First-principles data

r²SCAN gives the ordered Al$_{0.75}$In$_{0.25}$P$_{0.5}$Sb$_{0.5}$(010) surface in Cm (thickness t = 4.2 Å) (remark: doubtful: it includes the strain energy of another functional's geometry) a surface formation energy of 0.56 J m-2.